First-principles data

Task: estimate the DFT (r2SCAN) result for La2NiGaSi2 (space group Imm2).
Answer: relative mass increase Δm/m0 for the first Ni uptake step 12.7 %

Task: estimate the DFT (r2SCAN) result for Ba4O3 (space group R-3m).
Answer: relative mass increase Δm/m0 for the first Ni uptake step 14.7 %